Simulation summary

According to r²SCAN, P hopping between interstitial positions in Al2Cu (space group No. 140) (highest TS for [001] diffusion, P coordination: 5 Al + 4 Cu) has a shortest P-Al distance of 2.30 Å, a shortest P-Cu distance of 2.62 Å, a distance of P from the nearest ideal Al site of 1.66 Å and a length of P's hop of 2.07 Å.

At the r²SCAN level, P_Al substitution at the Σ5 (210)[001] STGB in Cu3Au-type Al3Sc (solute coverage 2.68 atoms/nm²) shows a shortest P-Al distance of 2.51 Å, a shortest P-Sc distance of 2.77 Å and an expansion normal to the boundary, relative to the clean one of -0.15 Å.